Computed values

We ran r²SCAN on ZrGaSe (space group P4/nmm) and found that its net moment is 0.00 μB per atom.